DFT results

Ba₂CdB₂O₆(100) surface (space group C2/m, no. 12), 4.2 Å film; DFT-HSE06; computed direct gap Eg,dir 3.488 eV
MgZn₂S₂Te(010) surface (space group Imm2, no. 44), 10.2 Å film; DFT-HSE06; computed direct gap Eg,dir 2.131 eV